Calculated properties

| Crystal | Symmetry | Method | Enthalpy of formation [eV per atom] | experiment |
|---|---|---|---|---|
| Cs1 Cu2 S2 | I4/mcm, #140 | r2SCAN+rVV10 | -0.63 | - |
| Ac1 Bi1 O2 Se1 | Cm, #8 | r2SCANh | -2.21 | - |
| Sb3 Si1 Th5 | P6_3/mcm, #193 | r2SCAN+rVV10 | -0.96 | - |
| In2 Mg2 Sr1 | I4/mmm, #139 | r2SCAN+rVV10 | -0.38 | - |
| SnS (stannous sulfide) | P6_3mc, #186 | r2SCAN+rVV10 | -0.42 | SnS (Pnma): formation enthalpy -100 kJ/mol (298 K) |
| Cu2 Li1 P2 | I4/mmm, #139 | r²SCAN | -0.39 | - |
| Pr2CoGaO6 | R-3 | r2SCAN+U | -2.74 | - |
| AgP6I | P-1 | r²SCAN | -0.06 | - |
| InGeP | Imm2 | r²SCAN | -0.13 | - |
| ordered Hg0.75Cd0.25 | P6_3/mmc, #194 | r2SCAN+rVV10 | 0.02 | - |
| Pb(NO3)F | Amm2 | r2SCAN+rVV10 | -1.13 | - |
| LiNi2Al4 | I41/amd | r²SCAN | -0.49 | - |
| Nb3 Rb1 S6 | P-3m1, #164 | r²SCAN | -1.36 | - |
| Hg1 In1 Nb3 Ti3 | R3, #146 | r²SCAN | -0.08 | - |
| NaCl-type tin monophosphide | - | r2SCAN+rVV10 | -0.04 | - |
| F4 Na1 Tl3 | R-3m, #166 | GGA-PBE | -1.91 | - |